{"formula": "hexagonal MoPb2", "sg": "P6422", "case": "under uniaxial strain of -0.75% in the [1-100] direction", "xc": "MACE-MPA-0 (machine-learned potential)", "energy relative to the unstrained cell [meV/atom]": 0.260, "uniaxial stress, positive in tension [GPa]": -0.513}
{"formula": "trigonal TiVMoN3", "sg": "P3m1", "xc": "DFT-PBE", "lattice constant a [Å]": 2.950, "lattice constant c [Å]": 7.547, "density [g/cm³]": 6.911, "mean distance to the nearest neighbour [Å]": 2.093}